First-principles data

formula & space group & case & functional & remark & isotropic ¹¹⁵In hyperfine coupling a [MHz] & axial ¹¹⁵In hyperfine coupling b (A∥ = a + 2b) [MHz] \\
\hline
ZnGaInO$_{4}$ & P2/m & N$_\text{O}$-N$_\text{O}$ pair, Ga and Zn ordered in rows, charge +1, spin 1/2, on the O site with 2 Ga and 2 Zn at a mean 1.99 Å and the O site with 2 Ga and 2 Zn at a mean 1.99 Å, about C2h symmetry, nucleus: In with 6 O at 2.17 to 2.22 Å, 5.34 Å from the atom with the most spin, mean of 4 alike & DFT-HSE06 & the isotropic part lacks core polarization & 1.33 & 0.19 \\
bixbyite In2O3 & Ia-3 & Sn on In's site next to interstitial O, charge 0, spin 1/2, on the In site with 6 O at a mean 2.19 Å, about C1 symmetry, nucleus: In with 6 O at 2.13 to 2.31 Å, 3.17 Å from the atom with the most spin & DFT-HSE06 & this charge is never the stable one; the isotropic part lacks core polarization & -54.7 & -1.22 \\
monoclinic HfO$_{2}$ & P2$_{1}$/c & In$_\text{Hf}$-Li$_\text{i}$ pair, charge +1, spin 1/2, about C1 symmetry, nucleus: In with 7 O at 2.11 to 2.46 Å and 1 Li at 2.36 Å, part of the defect, 4.44 Å from the atom with the most spin & DD-PBE0 on HSE06 geometries & the isotropic part lacks core polarization & -133 & 6.47 \\